DFT results

formula  space group  case  functional  remark  result
HfO2  Pca21  interstitial C, with the pure elements as reservoirs  r²SCAN with HSE06 band edges  a lower state may be missing; not checked against measurements  E_form (EF at midgap) 5.90 eV; lowest-formation-energy charge state at midgap 2 e
neutral complex [MoOF3(H2O)2] in water  -  distorted octahedral, doublet  B3LYP-D4/C-PCM with no outer waters  -  d_min(Mo–F) 1.921 angstrom; longest Mo–F bond length 1.936 angstrom; Mo–O(oxo) bond distance 1.667 angstrom; shortest bond distance between molybdenum and an aqua ligand 2.148 angstrom; maximum Mo–O(water) bond length 2.361 angstrom
bare Ru(0001)  -  reaction [C6H5N]H* + SiH(NMe2)3 → [C6H5N]SiH(NMe2)2* + HNMe2 (SiH(NMe2)3 = tris(dimethylamino)silane) at a full inhibitor layer of aniline (bound by aniline → C6H6N* + ½ H2; 1.9 per nm²), 1.57 nm² cell, gas at 10 Pa  transition-state theory on rev-vdW-DF2//r²SCAN+rVV10  not checked against measurements; other bonds change too; with estimated vibrations  log10 of the net rate per site in s⁻¹ at 150 °C, for this reaction in the absence of competing ones -8.0; log10 of the net rate per site in s⁻¹ at 250 °C, for this reaction in the absence of competing ones -7.2; log10 of the net rate per site in s⁻¹ at 350 °C, for this reaction in the absence of competing ones -6.7
gas-phase reaction Ru(EtCp)Me(CO)2 + H2 → Ru(EtCp)H(CO)2 + CH4  -  -  transition-state theory on r²SCAN-D4//PBE0-D3(BJ)  not checked against measurements; oxidative addition wasn't searched  log10(k′/s⁻¹), with k′ the pseudo-first-order rate constant at 100 Pa co-reactant and 200 °C -15.3; log10(k′/s⁻¹), with k′ the pseudo-first-order rate constant at 100 Pa co-reactant and 300 °C -11.9; log10(k′/s⁻¹), with k′ the pseudo-first-order rate constant at 100 Pa co-reactant and 400 °C -9.4
Rh  Fm-3m, #225  Rh-site Ti impurity at the 60° dislocation (b = 1/2⟨110⟩), Burgers vector 1/2⟨110⟩, line along ⟨110⟩, glide plane (111), one defect per 8.0 Å of line  GGA-PBEsol  -  bulk value of the shortest Ti bond length 2.64 angstrom; q_Löwdin(Ti), bulk 0.40 e
the gas-phase reaction [AlMe2(vinyl)]2 → 2 AlMe2(vinyl)  -  -  a collision-limit estimate on ωB97M-V//PBE0-D3(BJ)  not checked against measurements  log10 of an upper bound on the high-pressure rate constant in s⁻¹ at 200 °C 8.3; log10 of an upper bound on the high-pressure rate constant in s⁻¹ at 300 °C 10.3; log10 of an upper bound on the high-pressure rate constant in s⁻¹ at 400 °C 11.7
Si(100)-(2×1):H with one H on each dimer atom  -  etch step H2O2(g) → H2O (near the surface, with no covalent bond to it) + O (on the site's own Si and its neighbour Ge), with the surface's Si-Ge (the named bond) parted (the first reaction of H2O2 near the Si-Ge dimer bond of (*Ge)2(*GeH)SiH; Ge in place of three of the site's Si neighbours), 1.18 nm² cell  transition-state theory on r²SCAN+rVV10  this method missed its lab check on barriers; another bond may react more easily  log10 of the reaction rate per free site (s⁻¹) from the gas at 1 Torr and 25 °C -5.3; log10 of the reaction rate per free site (s⁻¹) from the gas at 1 Torr and 250 °C -2.0; log10 of the reaction rate per free site (s⁻¹) from the gas at 1 Torr and 600 °C 0.0; lg(k/s⁻¹) at 25 °C, reactant already adsorbed 0.9; lg(k/s⁻¹) at 250 °C, reactant already adsorbed 5.6
clean (110) surface of RuAl  -  C atom (in C5H5; bonded to H and 2 C, and to Ru of the surface; one of 5 alike) of reacted MgCp2 (split into C5H5Mg (on Al and Ru) and C5H5 (on Ru)), coverage 1.00 per nm²  r²SCAN on r²SCAN+rVV10 geometries  other products may be lower  Bader charge on C in the ground state -0.11 e; Bader charge on core-ionised C, counting the hole's positive charge -1.22 e; number of electrons gained by the adsorbate on core-hole formation from Bader analysis, which overestimates the charge transfer 0.83; peak-to-peak variation of the initial-state carbon 1s shift among like atoms 0.32 eV
surface reaction C2H5_ads → CH3CH_ads + H_ads on single-crystal Pt(111)  -  -  harmonic transition-state theory on RPBE//rev-vdW-DF2  -  log10 of the forward rate constant in s⁻¹ at 200 °C 4.4; log10 of the forward rate constant in s⁻¹ at 300 °C 5.8; log10 of the forward rate constant in s⁻¹ at 400 °C 6.8; log10 of the reverse rate coefficient in s⁻¹ per surface site at 300 °C, for unit coverages of the reacting species 6.7
gaseous Cu(acac)(NH3)  -  acac: acetylacetonato  PBE0-D3(BJ)  -  smallest Cu-O interatomic distance, central atom to ligand 1.854 angstrom; maximum centre–ligand Cu–O bond distance 2.149 angstrom; r(Cu-N) between the central atom and the ligand 1.924 angstrom; IAO net atomic charge on the central copper atom 0.63 e; Bader charge of the central Cu atom 0.64 e
gaseous Zn(NHMe)  -  name: (methylamido)zinc  binary-encounter-Bethe (BEB) theory on Hartree-Fock orbitals with an ωB97M-V threshold  not checked against measurements; its ionization threshold is unsure  total electron-impact ionization cross section at 8 eV 0.0259 Å²; total electron-impact ionization cross section at 10 eV 0.460 Å²; total electron-impact ionization cross section at 12 eV 1.03 Å²; total electron-impact ionization cross section at 15 eV 1.95 Å²; total electron-impact ionization cross section at 20 eV 3.65 Å²; total electron-impact ionization cross section at 30 eV 6.04 Å²
tetragonal BaTiO3  P4mm  Fe on Ba's site  r²SCAN  the perfect host is probably unstable at 0 K  Bader charge of the Fe atom in charge state +2 1.80 e; Bader charge of the Fe atom in charge state +1 1.54 e; Bader charge of the Fe atom in charge state 0 1.36 e
O-vacancy defect near the interface of an amorphous ZrO2 film on amorphous Al2O3  -  0.5 Å into the amorphous Al2O3 from interface 2, at a site bonded to 2 Al + 1 Zr  HSE  one site in one model; a nearby site is lower; a lower state of another sort isn't counted; a lower structure may be missing; this method missed its lab check; includes rebonding  energy of the vertical +1 → +2 charge transition level measured from the valence band edge of amorphous ZrO2 1.59 eV; E_relax after vertical transition (+1 → +2) 1.37 eV; 1D configuration coordinate offset ΔQ, charge states +2/+1 11.9 amu^½ Å
non-crystalline InGaZnO4  -  O atom (of a hydroxyl; neighbours Zn at 2.00 Å (which has 4 O), Zn at 2.03 Å (4 O), Zn at 2.04 Å (4 O); H at 0.978 Å; 0.98 Å from the defect) at interstitial H (charge +1; as a hydroxyl; nearest metals Zn at 2.3 Å, Zn at 2.6 Å, Zn at 2.6 Å, Zn at 2.7 Å and Ga at 2.8 Å)  HSE06 on r²SCAN geometries  such values missed their lab check; a learned potential made the glass  oxygen-17 quadrupolar coupling C_Q -5.08 MHz; ηQ 0.33
gas-phase reaction Sn(NMe2)(OiPr)3 → Sn(NMe2)(OiPr)2 + OiPr  -  -  a collision-limit estimate on ωB97M-V//PBE0-D3(BJ)  not checked against measurements; unsure, as CCSD(T) disagrees  log10 of an upper bound on the high-pressure rate constant in s⁻¹ at 200 °C -13.7; log10 of an upper bound on the high-pressure rate constant in s⁻¹ at 300 °C -7.5; log10 of an upper bound on the high-pressure rate constant in s⁻¹ at 400 °C -3.2
bond cleavage in MoOBr* forming MoBr* + O* on Si-terminated tetragonal MoSi2(112) after preadsorption of 12.1 O atoms nm⁻²  -  1.24 nm² cell  harmonic transition-state theory on r²SCAN+rVV10//rev-vdW-DF2  the same calculation in rev-vdW-DF2 missed its lab check on clean surfaces' barriers; the surface itself rearranges; the layer rearranges into a higher form than its reference, and a lower one may exist; the layer has a lower arrangement that the search missed; the barrier may be too high, as the path starts above the reactants' lowest state; may include a further rebuilding of the surface; may be too fast, as any rise to the separated fragments isn't counted  log10 of the forward rate constant in s⁻¹ at 200 °C -11.5; log10 of the forward rate constant in s⁻¹ at 300 °C -7.3; log10 of the forward rate constant in s⁻¹ at 400 °C -4.3
polar o-ZrO2 with 6.25% of the cations replaced by Y and 1.56% of the O sites left vacant as compensation  -  (001) film at 0% biaxial strain, one quasi-random Zr30Y2O63 cell, uniform polarization reversal through the tetragonal structure  DFT-LDA  not checked against measurements  ferroelectric switching barrier 27.8 meV per formula unit; energy difference between the reversed and initial states at fixed dopant positions 13.0 meV per formula unit; switched charge density along c divided by two (Ps) 50.2 μC cm⁻²
V_N near the SiO2/Si3N4 interface  -  0.7 Å into the amorphous Si3N4 from interface 1, at a site bonded to 3 Si  r²SCAN  one site in one model; a metastable level in HSE06; the defect moves or rebonds away from this site; the same calculation in HSE06 missed its lab check  Et − Ev (+1/0), a-Si3N4 2.65 eV
BCl3* → BCl2* + Cl* on Mo(321) already carrying 23.4 × 10¹⁴ B adatoms/cm²  -  1.11 nm² cell  RPBE//rev-vdW-DF2  the surface itself rearranges; the layer rearranges into a lower form than its reference; the layer has a lower arrangement that the search missed; the saddle has no imaginary mode on a rigid slab; counts from the reactant's rearranged layer  activation barrier for the back reaction starting from separately adsorbed products 0.57 eV
reaction Ti(N(CH3)2)2* → Ti(CH3NCH2)(N(CH3)2)* + H* on Si-terminated TiSi(210) (axes b < c < a)  -  -  rev-vdW-DF2  the barrier may be too low, as DFT didn't follow the whole path  C–H distance in the transition state, breaking bond 1.65 angstrom; magnitude of the imaginary vibrational wavenumber at the saddle point, slab kept rigid 884 1/cm; q_Bader(ads) at the TS -0.18 e; zero-point vibrational energy correction to the forward reaction barrier -0.15 eV
gaseous CHI2  -  name: diiodomethyl radical  ωB97M-V//ωB97X-D3(BJ)  -  C 2p AO contribution to the excess-electron MO (optimized anion) 47 %; I 5p AO contribution to the excess-electron MO (optimized anion) 33 %; C 2s AO contribution to the excess-electron MO (optimized anion) 16 %; √⟨r²⟩ of the excess-electron orbital at the anion's equilibrium structure 2.0 angstrom
a-InGaZnO (In:Ga:Zn = 2:1:1)  -  O atom (bonded to 2 In and 2 Zn; 2.57 Å from the defect) at an O vacancy holding one H (charge -1; as H on metal; the missing O was bonded to 1 In, 1 Ga and 2 Zn; nearest metals In at 1.8 Å, Zn at 2.0 Å, Zn at 2.3 Å, Ga at 2.7 Å and Ga at 3.5 Å)  r²SCAN  such values missed their lab check; a learned potential made the glass; it may ionize in a larger cell; metals trap two of the electrons, and in HSE06 such forms are almost never as stable as charge +1  oxygen-17 quadrupolar coupling C_Q 2.17 MHz; ηQ 0.32
the aqueous oxidation of the Si-Si bond of Si(OH)-Si across the dimer of a nine-atom cage cut from Si(100) and capped with H (a cluster model of silicon) by peracetic acid  -  3 further explicit waters, etchant at 1 mol/L, multistep oxidation  ωB97M-V/SMD//B3LYP-D4  this method missed its lab check; in ωB97M-V/SMD it lies below a neighboring minimum, so is no barrier from that side  ΔG_TS1 referenced to the separate reactants (Si–O bond making and H transfer, T = 25 °C) 71.6 kJ mol⁻¹
Co(CH2CHCH2)(CO)3 adsorbed on the mixed cobalt/silicon-terminated (100) face of CoSi already covered with 3.8 CO species per square nanometer  -  1.56 nm² cell  r²SCAN+rVV10//rev-vdW-DF2  the same calculation in rev-vdW-DF2 missed its lab check on clean surfaces; the slab's lower magnetic state isn't used  adsorbate binding energy (negative = attractive) -2.56 eV